## Fe2CoPt8 (C2/m, No. 12)
PBEsol+DMFT results
long-time d-shell moment in the paramagnet (maximum over sites): 2.758 Bohr magnetons
instantaneous d-shell moment (maximum over sites): 2.940 Bohr magnetons

## TiMoCo (P3m1, No. 156), fixed WMoCo cell
PBEsol+DMFT results
long-time d-shell moment in the paramagnet (maximum over sites): 0.489 Bohr magnetons
instantaneous d-shell moment (maximum over sites): 1.773 Bohr magnetons
quasiparticle mass renormalisation: 1.519

## Mn3AuN (P-4m2, No. 115), ε_biax = +3% in the (110) plane, all other strains zero
PBEsol+DMFT results
long-time d-shell moment in the paramagnet (maximum over sites): 3.737 Bohr magnetons
instantaneous d-shell moment (maximum over sites): 3.868 Bohr magnetons

## HfNb2Sn (P2_1/m, No. 11)
PBEsol+DMFT results
long-time d-shell moment in the paramagnet (maximum over sites): 0.129 Bohr magnetons
instantaneous d-shell moment (maximum over sites): 1.737 Bohr magnetons
quasiparticle mass renormalisation: 1.076

## Pt4Mn5 (I4/mmm, No. 139), fixed Pt4Ni5 cell
PBEsol+DMFT results
long-time d-shell moment in the paramagnet (maximum over sites): 2.622 Bohr magnetons
instantaneous d-shell moment (maximum over sites): 3.080 Bohr magnetons

## Fe3Rh (Fm-3m)
PBEsol+DMFT results
long-time d-shell moment in the paramagnet (maximum over sites): 2.417 Bohr magnetons
instantaneous d-shell moment (maximum over sites): 2.690 Bohr magnetons

## Ca2Fe2N3 (C2/m, No. 12), ε = -2.4% along [010], all other strain components zero
PBEsol+DMFT results
long-time d-shell moment in the paramagnet (maximum over sites): 0.924 Bohr magnetons
instantaneous d-shell moment (maximum over sites): 2.130 Bohr magnetons
quasiparticle mass renormalisation: 1.998

## Cr2B (dichromium boride) (I4/mcm, No. 140), under biaxial strain of +1% in the (001) plane
PBEsol+DMFT results
long-time d-shell moment in the paramagnet (maximum over sites): 0.197 Bohr magnetons
instantaneous d-shell moment (maximum over sites): 1.922 Bohr magnetons
quasiparticle mass renormalisation: 1.264

## CsCl-type TaMo
PBEsol+DMFT results
long-time d-shell moment in the paramagnet (maximum over sites): 0.036 Bohr magnetons
instantaneous d-shell moment (maximum over sites): 1.726 Bohr magnetons
quasiparticle mass renormalisation: 1.059

## Mn4N (Pm-3m), -1.5% biaxial strain in the (110) plane
PBEsol+DMFT results
long-time d-shell moment in the paramagnet (maximum over sites): 2.805 Bohr magnetons
instantaneous d-shell moment (maximum over sites): 3.236 Bohr magnetons

## Co2BiAsS2 (P2_1, No. 4)
PBEsol+DMFT results
long-time d-shell moment in the paramagnet (maximum over sites): 0.065 Bohr magnetons
instantaneous d-shell moment (maximum over sites): 1.357 Bohr magnetons

## Ti2WPt3 (P3m1), at 12 GPa
PBEsol+DMFT results
long-time d-shell moment in the paramagnet (maximum over sites): 0.239 Bohr magnetons
instantaneous d-shell moment (maximum over sites): 1.645 Bohr magnetons
quasiparticle mass renormalisation: 1.145

## Ag5RhPt2 (P3m1)
PBEsol+DMFT results
long-time d-shell moment in the paramagnet (maximum over sites): 0.353 Bohr magnetons
instantaneous d-shell moment (maximum over sites): 1.310 Bohr magnetons
quasiparticle mass renormalisation: 1.267

## La2Mo2C3 (C2/m, No. 12), ε_biax = +3% in the (100) plane, all other strains zero
PBEsol+DMFT results
long-time d-shell moment in the paramagnet (maximum over sites): 0.112 Bohr magnetons
instantaneous d-shell moment (maximum over sites): 1.745 Bohr magnetons
quasiparticle mass renormalisation: 1.066

## Fe4Ga (I4/m)
PBEsol+DMFT results
long-time d-shell moment in the paramagnet (maximum over sites): 1.441 Bohr magnetons
instantaneous d-shell moment (maximum over sites): 2.202 Bohr magnetons
quasiparticle mass renormalisation: 3.504

## FePtNi14 (Amm2, No. 38), under biaxial strain of -1.5% in the (100) plane
PBEsol+DMFT results
long-time d-shell moment in the paramagnet (maximum over sites): 2.512 Bohr magnetons
instantaneous d-shell moment (maximum over sites): 2.760 Bohr magnetons

## Nb2FeCoNi2GaAl (Pmm2, No. 25)
PBEsol+DMFT results
long-time d-shell moment in the paramagnet (maximum over sites): 0.929 Bohr magnetons
instantaneous d-shell moment (maximum over sites): 1.893 Bohr magnetons
quasiparticle mass renormalisation: 1.795

## FePd2Au (R-3m)
PBEsol+DMFT results
long-time d-shell moment in the paramagnet (maximum over sites): 2.830 Bohr magnetons
instantaneous d-shell moment (maximum over sites): 2.952 Bohr magnetons

## Ni3Cu3Ga2 (Pmmm)
PBEsol+DMFT results
long-time d-shell moment in the paramagnet (maximum over sites): 0.051 Bohr magnetons
instantaneous d-shell moment (maximum over sites): 0.983 Bohr magnetons
quasiparticle mass renormalisation: 1.224

## Ba3FeSn2O9 (P-3m1, No. 164), under an applied pressure of 5 GPa
PBEsol+DMFT results
long-time d-shell moment in the paramagnet (maximum over sites): 3.886 Bohr magnetons
instantaneous d-shell moment (maximum over sites): 4.029 Bohr magnetons

## pyrochlore Lu2V2O7, under an applied pressure of 6 GPa
PBEsol+DMFT results
long-time d-shell moment in the paramagnet (maximum over sites): 0.982 Bohr magnetons
instantaneous d-shell moment (maximum over sites): 1.523 Bohr magnetons

## RhNi3 (Pmmn, No. 59)
PBEsol+DMFT results
long-time d-shell moment in the paramagnet (maximum over sites): 0.294 Bohr magnetons
instantaneous d-shell moment (maximum over sites): 1.237 Bohr magnetons
quasiparticle mass renormalisation: 1.821

## Mn3Sn (Fm-3m, No. 225), under uniaxial strain of -1.5% in the [001] direction
PBEsol+DMFT results
remark: not the ground state
long-time d-shell moment in the paramagnet (maximum over sites): 3.070 Bohr magnetons
instantaneous d-shell moment (maximum over sites): 3.335 Bohr magnetons

## VPtSe3Te (Cm), +1% biaxial strain in the (100) plane
PBEsol+DMFT results
long-time d-shell moment in the paramagnet (maximum over sites): 1.253 Bohr magnetons
instantaneous d-shell moment (maximum over sites): 2.054 Bohr magnetons